| Crystal | System | Method | Remark | C 1s binding energy (referenced to the vacuum level of the adsorbate-free surface, calibrated to one measured line) [eV] |
|---|---|---|---|---|
| hydroxylated α-Al$_{2}$O$_{3}$(0001) surface with 15.3 bridging OH groups per nm² | C atom (in a molecule with no bond to the surface; bonded to N and 3 C; one of 2 alike) of intact adsorbed SiH2(NHtBu)2, coverage 0.73 per nm² | HSE06 ΔSCF on r2SCAN+rVV10 geometries | its lab check passed, but had no case like this | 290.70 |